* ZnSiSb2 (space group No. 122): r2SCAN+rVV10 elastic constant C11 92.3 GPa, elastic constant C12 42.5 GPa, elastic constant C13 44.0 GPa, elastic constant C33 90.9 GPa, elastic constant C44 45.5 GPa, elastic constant C66 44.5 GPa
* Hf2Cr3Mn (space group C2/m): r2SCAN elastic constant C44 72.2 GPa, elastic constant C55 80.7 GPa, elastic constant C66 68.4 GPa, elastic constant C15 -12.9 GPa, elastic constant C25 12.0 GPa, elastic constant C35 -20.9 GPa
* lanthanum palladium fluoride LaPdF6 (space group No. 2): r2SCAN elastic constant C24 14.9 GPa, elastic constant C25 -11.9 GPa, elastic constant C26 -13.6 GPa, elastic constant C34 -32.7 GPa, elastic constant C35 -16.5 GPa, elastic constant C36 -9.6 GPa
* vanadyl hydroxide (space group No. 15): r2SCAN+U+rVV10 elastic constant C46 8.0 GPa
* β-NaFeO2-type lithium thiogallate: r2SCAN elastic constant C44 24.9 GPa, elastic constant C55 19.3 GPa, elastic constant C66 27.1 GPa
* Zr6TaIn5 (space group Cmmm): r2SCAN elastic constant C44 77.9 GPa, elastic constant C55 85.6 GPa, elastic constant C66 42.2 GPa
* La-Mg-Ru compound LaMgRu (space group No. 12): r2SCAN elastic constant C44 29.7 GPa, elastic constant C55 32.3 GPa, elastic constant C66 30.8 GPa, elastic constant C15 0.8 GPa, elastic constant C25 1.7 GPa, elastic constant C35 -10.5 GPa
* ZrTaSe4 (space group C2/m): r2SCAN+rVV10 elastic constant C11 43.8 GPa, elastic constant C12 17.9 GPa, elastic constant C13 25.2 GPa, elastic constant C22 137 GPa, elastic constant C23 19.6 GPa, elastic constant C33 106 GPa
* V2OF4 (space group No. 15): r2SCAN+U elastic constant C44 80.8 GPa, elastic constant C55 36.8 GPa, elastic constant C66 39.5 GPa, elastic constant C15 6.4 GPa, elastic constant C25 -14.2 GPa, elastic constant C35 -14.4 GPa
* NaAu(SO4)2 (space group No. 14): r2SCAN elastic constant C44 17.7 GPa, elastic constant C55 11.7 GPa, elastic constant C66 20.6 GPa, elastic constant C15 4.6 GPa, elastic constant C25 3.6 GPa, elastic constant C35 0.0 GPa
* Y4Ru3Rh (space group Pmmm): r2SCAN elastic constant C44 70.8 GPa, elastic constant C55 40.0 GPa, elastic constant C66 40.3 GPa
* calcium molybdenum nitride Ca5Mo2N7 (space group No. 2): r2SCAN elastic constant C45 7.1 GPa, elastic constant C46 3.0 GPa, elastic constant C56 1.9 GPa